Calculated properties

Task: estimate the B3LYP-D4/C-PCM result for the intermediate in the aqueous oxidation of the Ge-Sn bond of Ge(OH)3-SnH3 (a cluster model of GeSn) by HO2⁻ (3 further explicit waters, etchant at 1 mol/L, multistep oxidation; at this point: adduct).
Answer: Ge-Sn distance (bond to the leaving group) 2.641 Å

Q: What does B3LYP-D4/C-PCM give for the GeH2(OH)-SnH3 cluster model of GeSn at the third transition state of germanium–tin bond scission by HF2⁻ in water (3 further explicit waters, etchant at 1 mol/L, direct path with no adduct; at this point: H transfer)?
A: The Ge-Sn distance (bond to the leaving group) is 4.700 Å and the magnitude of the imaginary frequency is 1310 cm-1.

Q: What does B3LYP-D4/C-PCM give for transition state 2 of the aqueous-phase Ge(OH)3-SnH3 + HF reaction (Ge–Sn scission, cluster model of GeSn) (3 further explicit waters, etchant at 1 mol/L, associative path; at this point: Ge-Sn breaks) (remark: the vibrations don't confirm a saddle)?
A: The Ge-Sn distance (bond to the leaving group) is 3.738 Å and the magnitude of the imaginary frequency is 21 cm-1.

Q: What does B3LYP-D4/C-PCM give for the third intermediate in the aqueous oxidation of the Ge-Sn bond of GeF3-SnH3 (a cluster model of GeSn) by H2O2 (3 further explicit waters, etchant at 1 mol/L, multistep oxidation; at this point: with the bond broken and nothing in its place)?
A: The Ge-Sn distance (bond to the leaving group) is 5.698 Å.

Q: What does B3LYP-D4/C-PCM give for the first intermediate in the aqueous cleavage of the Ge-Sn bond of GeF3-SnH3 (a cluster model of GeSn) by water (3 further explicit waters, in pure water, associative path; at this point: adduct)?
A: The Ge-Sn distance (bond to the leaving group) is 2.641 Å.

Q: What does B3LYP-D4/C-PCM give for the first transition state in the aqueous cleavage of the Ge-Sn bond of GeH2(OH)-SnH3 (a cluster model of GeSn) by OH⁻ (3 further explicit waters, etchant at 1 mol/L, direct path with no adduct; at this point: Ge-O forms, Ge-Sn breaks and H transfer)?
A: The Ge-Sn distance (bond to the leaving group) is 2.687 Å, the magnitude of the imaginary frequency is 154 cm-1, the Ge-O distance (forming bond) is 2.457 Å and the angle between the forming bond and the bond to the leaving group is 178 degrees.

Q: What does B3LYP-D4/C-PCM give for the first saddle point along the Ge–Sn bond-breaking path for Ge(OH)3-SnH3 (GeSn cluster model) + H2O in the aqueous phase (3 further explicit waters, in pure water, associative path; at this point: Ge-O forms and 2 H transfers)?
A: The Ge-Sn distance (bond to the leaving group) is 2.632 Å, the magnitude of the imaginary frequency is 745 cm-1, the Ge-O distance (forming bond) is 2.013 Å and the angle between the forming bond and the bond to the leaving group is 92 degrees.